DFT results

With r2SCAN meta-GGA, we obtain for K₂TiCl₅ (space group P4/mmm, no. 123) a magnetic moment of 0.12 μ_B/atom. Calculations on La₂Lu₂Ge₂O (space group I4/mmm, no. 139) with HSE12s yield a theoretical bandgap of 0.00 eV. Calculations on PdNiIn2Bi (space group P3m1) with AM05 (remark: doubtful: it includes the strain energy of another functional's geometry) yield a formation energy per atom of -0.17 eV atom⁻¹. With EV93, we obtain for a sheet of SnHgSe2 (two layers, parallel, Se over a hollow) (remark: doubtful) an ionisation energy of 3.65 eV. With PET-OMat-S (machine-learned potential), we obtain for HfNbMn₂ (space group P4/mmm, no. 123) a formation energy per atom of -0.17 eV atom⁻¹. Calculations on RuBC (space group Pmm2, no. 25) (SL with (m, n) = (1, 1)) with DFT (PBEsol) yield a density of states N(E) averaged over approximately EF ± 0.4 eV of 0.671 states/eV per atom. Calculations on Mn₂Fe₄SiGe (space group P4/mmm, no. 123) (SL with (m, n) = (1, 1)) with WC yield an atomic volume of 11.4 Å^3/atom. Calculations on ReWTe4 (space group P-3m1) (2 + 2 superlattice) with rev-vdW-DF2 yield a density of states N(E) averaged over approximately EF ± 0.4 eV of 0.497 states/eV per atom, a degree of spin polarisation around EF of 13.37 % and a largest on-site spin moment of 0.610 μB. With PET-MAD-S 1.6 (machine-learned potential), we obtain for a 2D sheet of SnAt₂ (remark: doubtful: it includes the strain energy of another functional's geometry) a formation energy per atom of -0.47 eV atom⁻¹. With HSE06 hybrid DFT, we obtain for AgGaSe2 (space group P-4m2) a G_VRH of 19.89 GPa, a Young's modulus E in the Hill approximation of 53.28 GPa, a C11 of 91.28 GPa, a C12 of 25.55 GPa, a C13 of 45.72 GPa and a C33 of 81.72 GPa. With r2SCAN meta-GGA, we obtain for Y4PdPtAl2 (space group Pmm2) (1 + 1 superlattice) a crystallographic density Dx of 6.253 g/cm³, a mean distance to the closest neighbouring atom of 2.863 Å, a lattice parameter a of 3.888 Å, a b lattice parameter of 4.392 Å, a cell parameter along the c axis of 11.06 Å and an average distance between Pt and its 2 nearest neighbours of 2.680 Å. Calculations on Y₃TiO (space group Pm-3m, no. 221) with PBEsol+DMFT yield a long-time d-shell moment in the paramagnet (maximum over sites) of 0.777 μB, a largest instantaneous d-shell moment m_inst of 1.806 μB and a mass enhancement factor of 1.371. Calculations on TaWRh₄Ni₂ (space group Amm2, no. 38) (SL with (m, n) = (3, 3)) with PET-OMat-S (machine-learned potential) yield a formation energy per atom of -0.37 eV atom⁻¹. With DFT-LDA, we obtain for AuMnS₂ (space group P2/c, no. 13) a density of states N(E) averaged over approximately EF ± 0.4 eV of 0.466 states/eV per atom, a degree of spin polarisation around EF of -54.63 % and a largest on-site spin moment of 1.927 μB. Calculations on CsGeClBr₂ (space group P4mm, no. 99) with HSE06 hybrid DFT yield a theoretical bandgap of 1.00 eV. With GW (G0W0 from r²SCAN), we obtain for Mg₂SnGeO₆ (space group C2/m, no. 12) (SL with (m, n) = (1, 1)) a median optical excitation energy of 12.37 eV. Calculations on Ir₃Au₂ (space group R-3m, no. 166) with DFT (PBEsol) yield a density of states N(E) averaged over approximately EF ± 0.4 eV of 1.006 states/eV per atom. Calculations on ScInN2 (space group P-4m2) (1 + 1 superlattice) with DFT (PBEsol) yield an electron effective mass m* of 0.27 m_0. Calculations on CuAgO₃ (space group P2, no. 3) (SL with (m, n) = (2, 2)) with MACE-MPA-0+D3(BJ) (machine-learned potential) yield a compression modulus of 84 GPa. With DFT (PBEsol), we obtain for Zr₂CuAs₂ (space group P6₃/mmc, no. 194) an atomic volume of 17.5 Å^3/atom. Calculations on a 2D sheet of zinc tin trioxide (ZnSnO₃) (bilayer, parallel stacking, O over Zn) with MACE-MPA-0+D3(BJ) (machine-learned potential) yield a binding energy per unit area between the two layers of 0.473 J/m^2. Calculations on HfTiCo₂Pd₂In₂ (space group P4mm, no. 99) (SL with (m, n) = (1, 1)) with r2SCAN meta-GGA yield a density of states N(E) averaged over approximately EF ± 0.4 eV of 0.521 states/eV per atom, a degree of spin polarisation around EF of 3.63 % and a largest on-site spin moment of 1.260 μB. Calculations on a 2D sheet of Ga₂TeSe (bilayer, 180° twist, Se on top of Te) with PBEsol+D3(BJ) (remark: doubtful) yield an electron affinity (EA) of 3.73 eV. Calculations on a 2D sheet of tantalum(IV) sulfide (TaS₂) (bilayer, 180° twist, S on top of S) with r2SCAN meta-GGA yield a density of states N(E) averaged over approximately EF ± 0.2 eV of 0.767 states/eV per atom.